Simulation summary

Mn$_{2}$PdGa (space group #139) was studied in r2SCAN (remark: the magnetic order is undecided), where its net moment equals 0.7 μB/atom. Ba$_{2}$V$_{5}$SbAs$_{4}$ (space group #87) was studied in r2SCAN (remark: the magnetic order is undecided), where its net moment equals 0.1 μB/atom.